Computed values

Q: What does DFT (r2SCAN) give for a Mg–C defect pair (Mg(Si)–C(i)) in 4H-SiC (P63mc) (quasi-cubic Si site, spin moment 0 μB in charge state 0 and 1 μB in charge state -1) (remark: such values missed their lab check)?
A: The Franck–Condon relaxation energy in charge state 0 after a vertical transition from charge state -1 is 0.69 eV, the mean number of phonons emitted (Huang–Rhys factor) on relaxing in charge state 0 from the charge -1 geometry is 12, the ħΩ (charge 0, 0/-1 configuration coordinate) is 52 meV, the Franck–Condon relaxation energy in charge state -1 after a vertical transition from charge state 0 is 0.65 eV, the mean number of phonons emitted (Huang–Rhys factor) on relaxing in charge state -1 from the charge 0 geometry is 9.4 and the ħΩ (charge -1, 0/-1 configuration coordinate) is 64 meV.